formula & symmetry & case & theory & remark & result \\
\hline
gas-phase reaction AsMe2I → AsMe2 + I & - & - & a collision-limit estimate on PBE0-D3(BJ) & not checked against measurements & log10 of an upper bound on the high-pressure rate constant in s⁻¹ (200 °C) -8.3; log10 of an upper bound on the high-pressure rate constant in s⁻¹ (300 °C) -4.0; log10 of an upper bound on the high-pressure rate constant in s⁻¹ (400 °C) -1.0 \\
α-Al₂O₃ & R3̄c & H replacing O (HO), defects of charge +1, no scattering by free electrons or holes, mean over crystal directions & HSE06 (partly with r2SCAN force constants) + T-matrix and Boltzmann transport & the same calculation in r2SCAN missed its lab check on dopants that give free carriers; the defect's scattering is probably a little low & threshold defect concentration (lowering the lattice thermal conductivity at 300 K by 10%) 1.2e+20 cm⁻³ \\
amorphous InGaZnO4 of low density (4.75 g/cm³) & - & O vacancy (charge +1; the missing O was bonded to 1 In and 2 Zn; nearest metals In at 1.9 Å, Zn at 2.4 Å, Zn at 2.7 Å, Ga at 3.2 Å and Ga at 3.4 Å) & HSE06 on r2SCAN geometries & not checked against measurements; a learned potential made the glass; this form is never the stable one in HSE06 & standard deviation of the whole ESR pattern from In, Ga and H hyperfine splittings 509.9 mT; standard deviation of the whole ESR pattern from In, Ga and H hyperfine splittings (without the nucleus that adds most) 24.1 mT; participation ratio of the spin (as a share of a cell of about 170 atoms) 0.023 \\
the gas-phase dissociative ionization e⁻ + CH2=CMeCOOMe → CH3OC(O)CCH2⁺ (rearranged) + CH3 + 2 e⁻ & - & parent molecule: methyl methacrylate & r2SCAN-D4//ωB97X-D3(BJ) & - & thermochemical threshold energy at 0 K 12.11 eV \\
Σ3 [11̄0](111) symmetric tilt grain boundary in fcc Rh & - & - & DFT-r2SCAN & not checked against measurements & work of separation 4.39 J/m² \\
a-Si₃N₄ surface bearing 4.3 NH₂ groups and 4.3 NH groups per nm² & - & reaction N-H* + MoCl5 → N-MoCl4* + HCl at a full inhibitor layer of CF3COOH (bound by CF3COOH + NH2* → C2O2F3* + NH3; 3.4 per nm²), less one molecule per cell,, 1.16 nm² periodic slab, gas held at 10 Pa & transition-state theory on HSE06-D3(BJ)//r2SCAN+rVV10 & not checked against measurements; its edge-sharing tetrahedra may be unusually reactive; one patch of a glass that a learned potential made; the slab has a lower form; with estimated vibrations & Arrhenius activation energy of the reaction from the adsorbed state (400 °C) 1.35 eV; log10 of the rate constant of the reaction from the adsorbed state in s⁻¹ (400 °C) 3.1; log10 of the reverse rate constant in s⁻¹ (400 °C) 11.9; log10 of the reaction probability per collision (400 °C) -6.5 \\
GaAs (space group F-43m) doped with 3.4×10²⁰ cm⁻³ C occupying 1.56% of the Ga sublattice & - & periodic dopants in charge state q = 0, undoped lattice parameters from r2SCAN, w/o SOC & TASK on r2SCAN geometries & not checked against measurements; the conduction band edge is ill-defined & shift on doping of the lowest level into which the conduction band edge splits -0.832 eV; spectral weight of the lowest level into which the conduction band edge splits 20 %; shift on doping of the second-lowest level into which the conduction band edge splits 0.101 eV; spectral weight of the second-lowest level into which the conduction band edge splits 74 % \\
CaF₂ & Fm3̄m & interstitial Mg atom (Mgᵢ) & DFT-HSE06 & the guest may have taken a host atom's site & distance from the Mg atom to its nearest neighbour, F (charge 0) 2.08 Å \\
gaseous [AlFCl2]2 & - & - & PBE0-D3(BJ) & - & dipole moment 0.00 D; HOMO energy -9.63 eV; calculated HOMO-LUMO gap 8.40 eV; zero-point energy 35.8 kJ/mol; standard entropy at 298 K 428 J/(mol K); harmonic wavenumber of the strongest infrared band 584 cm-1 \\
the gas-phase reaction Ti(OMe)4 → TiH(OMe)3 + HCHO & - & - & PBE0-D3(BJ) & not checked against measurements; the saddle lies below the separated products & activation enthalpy at 298 K (one step) 231.3 kJ/mol; activation entropy at 298 K and 1 bar (one step) -15 J/(mol K) \\
amorphous indium gallium zinc oxide with an atomic ratio of In:Ga:Zn = 1:3:2 & - & Ga atom (bonded to 4 O; 2.42 Å from the defect) at interstitial H (charge +1; as a hydroxyl; nearest metals Ga at 2.4 Å, In at 2.7 Å, In at 2.7 Å, Ga at 3.0 Å and Zn at 3.3 Å) & DFT-r2SCAN & such values missed their lab check; a learned potential made the glass & quadrupole coupling C_Q of ⁷¹Ga -20.4 MHz; field-gradient asymmetry η 0.47 \\
w-AlN:B with B at 20.8% of cation sites & - & no applied stress, one quasirandom Al₃₈B₁₀N₄₈ supercell, lowest-energy route found for polarity inversion of 48 f.u., path unconstrained & HSE06 on r2SCAN+rVV10 geometries & not checked against measurements & switching barrier 84.5 meV per formula unit \\
amorphous In-Ga-Zn oxide (In:Ga:Zn = 1:3:6) & - & O atom (bonded to 1 In, 1 Ga and 2 Zn; 3.37 Å from the defect) at an O vacancy (charge 0; the missing O was bonded to 1 Ga and 3 Zn; nearest metals Zn at 1.5 Å, Ga at 1.5 Å, Zn at 2.0 Å, Zn at 2.3 Å and Zn at 3.4 Å) & HSE06 on r2SCAN geometries & such values missed their lab check; a learned potential made the glass & quadrupole coupling C_Q of ¹⁷O -3.40 MHz \\
gas-phase ion-pair formation e⁻ + MoCl(NCMe) → Mo(NCMe)⁺ (rearranged) + Cl⁻ + e⁻ & - & NCMe: acetonitrile & ωB97M-V//ωB97X-D3(BJ) & not checked against measurements; a ground state's spin is unsure & thermochemical threshold energy at 0 K 6.41 eV \\
gas-phase ion-pair formation e⁻ + InMe(OAc) → In(OAc)⁺ + CH3⁻ + e⁻ & - & - & PBE0-D3(BJ)//ωB97X-D3(BJ) & not checked against measurements & thermochemical threshold energy at 0 K 9.50 eV \\
hexagonal MoTe₂ & - & interstitial B atom (Bᵢ), using elemental reference phases for the atomic chemical potentials & rev-vdW-DF2 with HSE06 band edges & a lower state may be missing; not checked against measurements & formation energy with Fermi level in mid gap 1.21 eV; most stable charge with Fermi level in mid gap 1 e \\
Ir(c-C(CHCH₃)CHCHCHCH)(CO)₂* → Ir(CO)₂* + c-C(CHCH₃)CHCHCHCH* on Ir(111) & - & - & optB88-vdW//rev-vdW-DF2 & this method puts whole depositions too far uphill & reaction energy (each species adsorbed separately) -0.18 eV \\
clean NiAl(110) & - & N atom (bonded to 2 Ni and 3 Al of the surface) of adsorbed atomic N, θ = 1.08 nm⁻² & PBEsol ΔSCF on r2SCAN+rVV10 geometries & not checked against measurements; a bond of the surface opens & core-level N 1s binding-energy shift (relative to N bonded to 3 H in gaseous NH3, after adding the adsorbate-free surface's work function) -3.74 eV \\
ferroelectric orthorhombic HfO₂ & - & Si replacing Hf (SiHf), lowest-energy configuration for each charge state & DD-r2SCAN & the supercell may bias an open shell's anisotropy; not checked against measurements & slope of the formation energy with tensile biaxial strain in the (001) plane (charge +1, Fermi level at the valence band top) 41 meV/%; slope of the formation energy with tensile strain under uniaxial stress along [100] (charge +1, Fermi level at the valence band top) -61 meV/% \\
TS3 (Si–N bond cleavage by H₃PO₄, Si nitride model cluster SiF₃-NHSiH₃, aqueous phase) & - & 3 further explicit waters, etchant at 1 mol/L, associative path; at this point: Si-O forms & ωB97M-V/SMD//B3LYP-D4 & - & Si-N Wiberg bond order (bond to the leaving group) 0.48; intrinsic atomic orbital charge on the central Si 2.00 e; intrinsic atomic orbital charge on the leaving N -0.94 e; Si-O Wiberg bond order (forming bond) 0.04 \\
hydroxylated wurtzite ZnO(0001) with 5.6 bridging OH per nm², after adsorbing 3.7 HCl per nm² & - & removal of one surface atom as ZnCl2(g), 1.08 nm² supercell & r2SCAN+rVV10 & not checked against measurements; a rebuilt layer, which a real surface needn't reach; an upper bound; the polar slab has an unscreened field & removal energy (at the easiest site found, with any ligands taken from the surface) 4.37 eV \\
single Cr atom on freestanding 1H-MoTe₂ monolayer with an Te divacancy formed by removing the top and bottom Te atoms of one column & - & - & rev-vdW-DF2 on r2SCAN+rVV10 geometries & not checked against measurements; assumes that the spin changes freely; leaving the opening costs more & barrier to pass through the sheet from where it lands 0.62 eV \\
the gas-phase ion-pair formation e⁻ + VI4 → VI3⁺ + I⁻ + e⁻ & - & - & CCSD(T)//ωB97X-D3(BJ) & not checked against measurements; some of this molecule's thresholds have a large triples correction & thermochemical threshold energy at 0 K 7.16 eV \\
gas-phase reaction AlH2(NMe2) → AlH2 + NMe2 & - & - & a collision-limit estimate on r2SCAN-D4//PBE0-D3(BJ) & not checked against measurements & log10 of an upper bound on the high-pressure rate constant in s⁻¹ (200 °C) -21.7; log10 of an upper bound on the high-pressure rate constant in s⁻¹ (300 °C) -14.6; log10 of an upper bound on the high-pressure rate constant in s⁻¹ (400 °C) -9.7 \\
amorphous In-Zn-O with In:Zn = 1:1 & - & O atom (bonded to 1 In and 3 Zn; 2.98 Å from the defect) at an O vacancy holding two H (charge +2; as one H on metal and a hydroxyl; the missing O was bonded to 3 In and 1 Zn; nearest metals Zn at 1.9 Å, In at 2.2 Å, In at 2.2 Å, In at 2.7 Å and Zn at 3.3 Å) & DFT-r2SCAN & such values missed their lab check; a learned potential made the glass; the structure isn't a minimum in HSE06 & quadrupole coupling C_Q of ¹⁷O -1.46 MHz; field-gradient asymmetry η 0.53 \\
ZrO₂ model cluster Zr(OH)₃-OZr(OH)₃ at the second transition state of its zirconium–oxygen bond scission by H₂SO₄ in aqueous medium & - & 3 further explicit waters, etchant at 1 mol/L, its parts already together, a path on which the metal first binds the new group; at this point: H transfer & B3LYP-D4/C-PCM & - & Zr-O distance (bond to the leaving group) 2.362 Å; magnitude of the imaginary frequency 614 cm-1 \\
cubic Y₂O₃ & - & H–F complex (Hᵢ–F_{O}), lowest-energy configuration for each charge state & DD-r2SCAN & the pair may not be bound; not checked against measurements & relaxation volume (charge +2, Fermi level at the valence band top) 4.5 Å³; relaxation volume (charge +2, Fermi level at the conduction band bottom) 13.9 Å³; slope of the formation energy with tensile biaxial strain in the (001) plane (charge +2, Fermi level at the valence band top, minimum over orientations) -67 meV/%; slope of the formation energy with tensile biaxial strain in the (001) plane (charge +2, Fermi level at the valence band top, maximum over orientations) -13 meV/%; slope of the formation energy with tensile strain under uniaxial stress along [110] (charge +2, Fermi level at the valence band top, minimum over orientations) -34 meV/%; slope of the formation energy with tensile strain under uniaxial stress along [110] (charge +2, Fermi level at the valence band top, maximum over orientations) 9 meV/% \\
gaseous InMe2(SiCl3) & - & name: dimethyl(trichlorosilyl)indium & r2SCAN-D4//ωB97X-D3(BJ) & not checked against measurements & vertical ionization energy 8.70 eV; adiabatic ionization energy 7.90 eV; vertical electron affinity 0.74 eV; adiabatic electron affinity 1.39 eV; anion vertical detachment energy 2.17 eV \\
3R-MoS₂ & - & Cr replacing Mo (CrMo) & DFT-HSE06 & less sure for a partly filled d or f shell; this method missed its lab check & transition level above valence band (0/-1) 0.76 eV; transition level below conduction band (0/-1) 0.58 eV \\
N on O's site in amorphous In-Ga oxide (In:Ga = 1:1) & - & at an O site originally bonded to Ga at 1.98 Å, Ga at 2.04 Å, In at 2.16 Å, In at 2.54 Å & HISS & a learned potential made the glass; not checked against measurements, and a related check on crystals missed; a single hole may be bound too weakly; one site in one model & transition level below conduction band (+1/0) 1.14 eV; transition level below conduction band (0/-1) 1.43 eV; transition level above valence band (+1/0) 2.37 eV; transition level above valence band (0/-1) 2.08 eV \\
gaseous FeCp(NH2)⁺ & - & quartet, cation of: amido(cyclopentadienyl)iron & PBE0-D3(BJ)//ωB97X-D3(BJ) & a structure keeps a stray imaginary mode & electronic energy of the doublet relative to the quartet 0.48 eV; electronic energy of the sextet relative to the quartet 0.23 eV \\
saddle point for the gas-phase TaCl₅ + Si₂Cl₆ → Ta(SiCl₃)Cl₄ + SiCl₄ silylation reaction & - & via the spin-singlet route & ωB97X-D3(BJ) & - & magnitude of the imaginary frequency 142 cm-1; Ta-Cl distance (additional bond between the two reactants) 2.58 Å; Ta-Cl Mayer bond order (additional bond between the two reactants) 0.50; total Hirshfeld charge on the first reactant's atoms 0.15 e \\